Computed values

CaNiZn in C2/m, monoclinic by r2SCAN => mean Bader basin volume V_Bader of Ca 14.8 Å³, mean Bader basin volume V_Bader of Ni 20.1 Å³, mean Bader basin volume V_Bader of Zn 23.2 Å³
Hf2Nb3Ge4 in P2_1/c, monoclinic by r2SCAN => mean Bader basin volume V_Bader of Hf 15.2 Å³, mean Bader basin volume V_Bader of Nb 15.4 Å³, mean Bader basin volume V_Bader of Ge 19.9 Å³
Sr4Al6O12S in I-43m, cubic by r2SCAN => mean Bader basin volume V_Bader of Sr 20.1 Å³, mean Bader basin volume V_Bader of Al 3.5 Å³, mean Bader basin volume V_Bader of O 20.2 Å³, mean Bader basin volume V_Bader of S 54.6 Å³
Zr2IrSi2 in C2/m by r2SCAN => mean Bader basin volume V_Bader of Zr 14.6 Å³, mean Bader basin volume V_Bader of Ir 22.2 Å³, mean Bader basin volume V_Bader of Si 16.6 Å³
Rb4Pa3PuSe8 in R-3m, rhombohedral by r2SCAN+rVV10 => mean Bader basin volume V_Bader of Rb 28.0 Å³, mean Bader basin volume V_Bader of Pa 22.9 Å³, mean Bader basin volume V_Bader of Pu 22.5 Å³, mean Bader basin volume V_Bader of Se 36.5 Å³
PdAu2In2 in R-3m, rhombohedral by r2SCAN => mean Bader basin volume V_Bader of Pd 18.2 Å³, mean Bader basin volume V_Bader of Au 20.5 Å³, mean Bader basin volume V_Bader of In 16.4 Å³
Cs3Sn2GeBr9 in P-3m1, trigonal by r2SCAN+rVV10 => mean Bader basin volume V_Bader of Cs 42.1 Å³, mean Bader basin volume V_Bader of Sn 21.6 Å³, mean Bader basin volume V_Bader of Ge 16.9 Å³, mean Bader basin volume V_Bader of Br 40.0 Å³
V2CrRu in P4/mmm, tetragonal by r2SCAN => mean Bader basin volume V_Bader of V 10.3 Å³, mean Bader basin volume V_Bader of Cr 12.9 Å³, mean Bader basin volume V_Bader of Ru 18.9 Å³